Calculated properties

ML MoTe<sub>2</sub> channel with an a-Ge<sub>0.7</sub>Hf<sub>0.3</sub>O<sub>2</sub> dielectric / r2SCAN (remark: a learned potential made the glass; this method failed its lab check) / insulator density: 4.698 g/cm³ / insulator's optical permittivity: 2.821
hexagonal LaCu<sub>2</sub>(0001)/α-Li<sub>3</sub>N(10-10) / r2SCAN+rVV10 / shortest distance across: 1.91 Å / interface dipole: 1.95 eV
La on AlGaSb2(110) / r2SCAN / interface energy: -2.99 J/m²
Ta3Hf on amorphous SiO2 / r2SCAN with HSE06 band edges (remark: a learned potential made the glass; doubtful) / hole barrier: 5.379 eV
P-3m1 Sc2C(0001) on C2/m Ga4GeO8(20-1) / r2SCAN+rVV10 / shortest distance across: 2.04 Å / interface dipole: -1.82 eV
Rh(111)/Ga<sub>2</sub>O<sub>3</sub>(100) (β-gallia type) interface / r2SCAN+rVV10 with HSE06 band edges / electron barrier: 0.80 eV
I4/mcm TlInTe2(211) on F-43m AlSb(110) / r2SCAN+rVV10 / work of separation: 0.43 J/m² / shortest distance across: 2.67 Å / interface dipole: -0.12 eV
Fm-3m MgSe(100) on F-43m GaP(100) / r2SCAN+rVV10 with HSE06 band edges / valence offset (film less substrate): -1.08 eV / conduction offset (film less substrate): -0.75 eV